Calculated properties

According to HSE06, interstitial Cl in CaF2 (Fm-3m) (with the pure elements as reservoirs) (remark: a lower state may be missing; the guest may have taken a host atom's site; not checked against measurements) has a formation energy in the +3 charge state with the Fermi level at the valence band maximum of -0.99 eV.
At the r2SCAN level, the Si–N complex (Si_Al–N_i) in AlN (aluminum nitride) (charge 0, Cs symmetry, local vibrational mode: the highest of 2, an asymmetric N-N-Si stretch) shows an isotopic shift in harmonic frequency on replacing the defect's ¹⁴N with ¹⁵N of -26.6 cm-1, an isotopic shift Δν in the harmonic approximation (³⁰Si relative to ²⁸Si at the Si atom of the defect) of -4.0 cm-1 and a change in harmonic vibrational wavenumber when one ¹⁴N lying 1.48 Å from the defect's nitrogen is replaced by ¹⁵N of -8.5 cm-1.
At the HSE06 ΔSCF on r2SCAN+rVV10 geometries level, a C atom (bonded to 2 F and C) of intact adsorbed hexafluorobutadiene on bare (001) surface of monoclinic HfO2 (adsorbed at a surface density of 0.95 × 10¹⁴ per cm²) (remark: its lab check passed, but had no case like this; the surface is metastable, as it has a lower form; at best metastable, as a reacted form is lower; a bond of the surface opens) shows a C 1s binding energy (referenced to the vacuum level of the adsorbate-free surface, calibrated to one measured line) of 295.61 eV.
At the HSE06 on r2SCAN geometries level, an O atom (of a hydroxyl; neighbours Ga at 1.89 Å (which has 4 O), Ga at 1.89 Å (3 O); H at 0.973 Å; 0.97 Å from the defect) at an O vacancy holding two H (charge +2; as one H on metal and a hydroxyl; the missing O was bonded to 3 Ga; nearest metals Ga at 1.8 Å, Ga at 2.0 Å, Ga at 2.2 Å, Ga at 3.1 Å and Zn at 3.6 Å) in amorphous gallium zinc oxide with an atomic Ga:Zn ratio of 5:1 (remark: such values missed their lab check; a learned potential made the glass) shows a C_Q (e²qQ/h) of ¹⁷O of 8.30 MHz and an EFG tensor asymmetry of 0.50.
According to HSE06+D3(BJ)//r2SCAN+rVV10, a 4-atom Sb cluster on 4H-SiC(0001), with one H on each top Si atom (unreacted with the surface) (remark: the same calculation in r2SCAN+rVV10 missed its lab check) has an energy change on going from the flat-lying to the heaped or upright form of -1.73 eV.
According to HSE06 on r2SCAN geometries, an O atom (bonded to 1 In and 2 Ga; 2.21 Å from the defect) at an O vacancy (charge +2; the missing O was bonded to 1 In and 2 Ga; nearest metals Ga at 1.9 Å, Ga at 2.3 Å, In at 2.5 Å, In at 3.0 Å and Ga at 3.2 Å) in In-Ga-Zn oxide (amorphous, 2:3:1 metal atomic ratio) (remark: such values missed their lab check; a learned potential made the glass) has a C_Q (e²qQ/h) of ¹⁷O of 5.70 MHz.
According to LAK on r2SCAN geometries, an H atom (neighbours Ga at 1.64 Å (which has 3 O), Zn at 2.11 Å (3 O); nearest O at 2.62 and 2.77 Å) at an O vacancy holding one H (charge +1; as H on metal; the missing O was bonded to 1 Ga and 3 Zn; nearest metals Ga at 1.8 Å, Zn at 2.0 Å, Zn at 2.3 Å, Zn at 2.8 Å and Ga at 3.4 Å) in In-Ga-Zn oxide (amorphous, 1:3:6 metal atomic ratio) (remark: such values missed their lab check, which had only other elements; a learned potential made the glass) has a ²H quadrupole coupling constant C_Q of 0.069 MHz and an EFG tensor asymmetry of 0.04.
According to HSE06, S on O's site in monoclinic ZrO2 (P21/c) (charge -1, spin 1/2, on the O site with 3 Zr at a mean 2.09 Å, about C1 symmetry, nucleus: O with 4 Zr at 2.15 to 2.28 Å, 3.82 Å from the atom with the most spin) has a ¹⁷O A_iso of -0.48 MHz, an electron–nuclear dipolar coupling constant T for ¹⁷O (A∥ = A_iso + 2T) of -2.19 MHz, an e²qQ/h for ¹⁷O of -0.52 MHz, an asymmetry parameter of the electric-field-gradient (EFG) tensor of 0.79, a net spin within the atom's Voronoi cell of 0.021 electrons and a l = 1 component of the spin population in the atom's PAW sphere of 0.007 electrons.
At the HISS level, Cd replacing Sn (Cd_Sn) in rutile tin dioxide (M_tot = 1 μ_B at q = -1, M_tot = 0 μ_B at q = -2) (remark: such values missed their lab check) shows a FWHM at 0 K of the luminescence from electron capture by a centre of charge -1 of 0.54 eV.
According to r2SCAN+rVV10//rev-vdW-DF2, the reaction Rh(MeCp)(chd)* → Rh(cyclo[C(CH2)CHCHCHCH])(chd)* + H* on Rh(211) precovered with 7.9 O per nm² (1.78 nm² cell, chd: 1,3-cyclohexadiene) (remark: the same calculation in rev-vdW-DF2 missed its lab check on clean surfaces' barriers; the layer rearranges into a higher form than its reference, and a lower one may exist; an adsorbate's ring lies on the surface, and has nearly left its metal; the slab's lower magnetic state isn't used) has an intrinsic activation energy of the surface step, from the adsorbed reactant of 0.49 eV.
According to ωB97M-V/SMD//B3LYP-D4, the aqueous cleavage of the Sn-O bond of Sn(CH3)2(OH)-OSn(OH)2CH3 (a cluster model of a tin-oxo resist) by H2O2 (keeping its O-O bond) (microsolvated by 3 extra waters, 1 mol/L etchant, metal binds the entering ligand first) (remark: this method missed its lab check; includes the metal's uptake of water; the metal may hold too few waters; forms with a further bridge, which can be much lower, were left out) has a Gibbs energy change ΔG for forming the prereaction complex from the separated reactants at 25 °C of -6.4 kJ/mol, a ΔG_TS1 referenced to the separate reactants (Sn–O bond making and H transfer, T = 25 °C) of 13.7 kJ/mol, a ΔG of the intermediate vs. separated reactants (bond intact, new ligand other than H2O on the metal, 25 °C) of -12.0 kJ/mol and a free energy of the product complex with respect to the isolated reactants at 25 °C of 3.5 kJ/mol.
According to r2SCAN+rVV10, the reaction O-H* + O-NbF4* → (O)2NbF3* + HF (later ligand exchange; following O-H* + NbF5 → O-NbF4* + HF; the grafted Nb is bonded to one O and one OH of the surface) on amorphous SiO2 with 4.1×10¹⁴ OH/cm² (in-plane supercell area 1.45 nm²) (remark: one patch of a glass that a learned potential made; the saddle may be that of another motion) has a transition-state interatomic distance of the H–F bond made in the reaction of 0.93 Å, a R(O-H) in the transition-state geometry, bond broken of 2.99 Å, a R(Nb-F) in the transition-state geometry, bond broken of 2.35 Å and a minimum possible magnitude of the imaginary frequency at the saddle point of 213 cm-1.
According to ωB97M-V/SMD//B3LYP-D4, Si(NH2)F2-NHSiH3 + HO2⁻ (O-O intact) in aqueous solution, Si-N bond cleavage (silicon nitride cluster model) (associative attack at 1 molar etchant, with 3 more water molecules included explicitly) (remark: this method missed its lab check; ωB97M-V's Si-N barriers are far below those from measured etch rates) has a Gibbs free energy of activation ΔG‡ at 25 °C for the greatest climb from the reactants or any previously reached minimum of 36.3 kJ/mol and a log₁₀(k_TST/s⁻¹) per bond (25 °C, [etchant] = 1 M) of 6.4.
According to HSE06, a Li interstitial defect (Li_i) in tausonite (STO) has a d_min(Li–O), q = +1 of 1.88 Å.
According to HSE06, the Fe–O complex (Fe_Ga–O_N) in GaN (gallium nitride) (charge +1, spin 5/2, about Cs symmetry, nucleus: Ga with 4 N at 1.94 to 1.95 Å, 3.2 Å from the atom with the most spin) (remark: the isotropic part lacks core polarization) has a gallium-69 contact hyperfine constant of 5.73 MHz and an axial hyperfine coupling constant b of ⁶⁹Ga (with A∥ = a + 2b) of 1.29 MHz.
At the r2SCAN+rVV10//rev-vdW-DF2 level, the reaction SiH3N(CH3)2* → N(CH3)2* + SiH3* on Co/Si-terminated CoSi(100) precovered with 1.9 (EtCp) per nm² (1.56 nm² cell) (remark: the same calculation in rev-vdW-DF2 missed its lab check on clean surfaces' barriers; the energy of spin polarization is rev-vdW-DF2's; only an estimate, as no saddle converged; the slab's lower magnetic state isn't used; the clean surface's cell may differ in width) shows a coverage-induced shift of the transition-state energy from its clean-surface value, both relative to the gas phase of 0.54 eV.
At the ωB97X-D3(BJ) level, the product complex of the gas-phase ligand exchange Ir(Me-amd)(CO)2 + Al(CH3)3 → Ir(CH3)(CO)2 + Al(Me-amd)(CH3)2 (singlet; Me-amd: N,N'-dimethylacetamidinate) shows an entropy with respect to the infinitely separated reactants (298 K, 1 bar) of -203.9 J/(mol K), a length of the additional Ir-Al bond between the two reactants of 2.48 Å, a Mayer bond order of the extra iridium–aluminum bond connecting the two reactant fragments of 0.62 and a net Hirshfeld charge on the first reactant moiety of 0.22 e.
At the rev-vdW-DF2//r2SCAN+rVV10 level, the etch step (*Si)3SiI + HI(g) → (*Si)2SiI2 + *SiH (HI breaking the Si-Si back bond) on (111) surface of silicon with every outermost atom terminated by a single hydrogen atom (A_cell = 1.15 nm²) (remark: r2SCAN+rVV10 missed its lab check on barriers) shows an activation energy from the adsorbed state of 1.97 eV, an E_TS (relative to separated reactants) of 1.74 eV, an E_a (reverse) of 1.11 eV and an overall activation barrier ΔE‡ (largest uphill difference between any state and a subsequent one) of 1.97 eV.
At the ωB97X-D3(BJ) level, the reactant complex of the gas-phase ligand exchange Hf(N(CH3)2)4 + Al(CH3)3 → Hf(N(CH3)2)3(CH3) + Al(N(CH3)2)(CH3)2 (singlet) shows an entropy with respect to the infinitely separated reactants (298 K, 1 bar) of -237.2 J/(mol K), a length of the additional Hf-C bond between the two reactants of 2.86 Å, a Mayer bond order of the extra hafnium–carbon bond connecting the two reactant fragments of 0.16 and a net Hirshfeld charge on the first reactant moiety of 0.06 e.
At the HSE06 level, Si on Hf's site near the interface of HfO2 on Si(001) (6.2 Å into the amorphous HfO2 from interface 2, the lower (001) face of Si against HfO2, at a site bonded to 6 O, Fermi level at the VBM of Si, against Si and hcp Hf) (remark: one site in one model; includes a wider rearrangement of the stack; not converged with the cell's size; a hybrid's energy for a metal is a doubtful reference; not checked against measurements) shows a defect formation energy E_f for q = 0 of 2.56 eV.
According to r2SCAN, an O atom (bonded to 4 In; 3.76 Å from the defect) at an O vacancy with two H 2.1 and 4.1 Å away (charge +2; as one H on metal and a hydroxyl; the missing O was bonded to 1 In and 2 Ga; the metals nearest to the vacant site are Ga at 2.4 Å, In at 2.5 Å, Ga at 2.6 Å, In at 3.2 Å and In at 3.3 Å) in amorphous In-Ga-Zn oxide (In:Ga:Zn = 3:2:1) (remark: such values missed their lab check; a learned potential made the glass) has a C_Q (e²qQ/h) of ¹⁷O of 3.33 MHz and an EFG tensor asymmetry of 0.62.
According to binary-encounter-Bethe (BEB) theory on G0W0 levels//ωB97X-D3(BJ), gaseous InMe2(CH2Ph) (name: (benzyl)dimethylindium) (remark: this method missed its lab check) has a maximum total electron-impact ionization cross section of 28.7 Å².
According to RPBE//rev-vdW-DF2, the reaction AlH(CH3)2Cl* + TiCl3* → Ti(CH3)Cl3* + AlH(CH3)Cl* on the Al-terminated Al3Ti(110) surface (remark: a lower path, on which other bonds change too, may exist) has an E_a relative to separately adsorbed reactants of 0.97 eV.
According to PBEsol ΔSCF on HSE06 geometries, an O atom (bonded to 1 H at 0.96 Å and 2 Al at 1.82 to 1.98 Å; bonded to the added H; 3.2 Å into the amorphous Al2O3 from the interface at the Si face (0001) of 4H-SiC) at interstitial H (charge +1; 4.0 Å into the amorphous Al2O3 from the interface at the Si face (0001) of 4H-SiC) in a stack of Al2O3 on (0001) 4H-SiC (remark: atoms' shifts narrowly missed their lab check; one small model of the interface) has an E_B − ⟨E_B⟩ for O 1s (average taken inside the amorphous Al2O3 without the defect) of 2.00 eV, an oxygen 1s chemical shift excluding final-state screening, referred to the average photoemission line inside the amorphous Al2O3 film without the defect of 1.75 eV and a ΔBE(O 1s), final-state component, w.r.t. avg. BE inside defect-free a-Al2O3 of 0.25 eV.